Simulation summary

formula & space group & case & method & result \\
\hline
NiCu5 & P2/m & (001) surface, 6.2 Å film & SevenNet-0 (machine-learned potential) & surface formation energy 1.22 J m⁻² \\
Ge1 Ni2 Si1 & - & (100)-oriented film, thickness: approx. 9 Å & DFT-PBE & D(E) averaged from about 0.2 eV below to about 0.2 eV above EF 0.391 states/eV per atom \\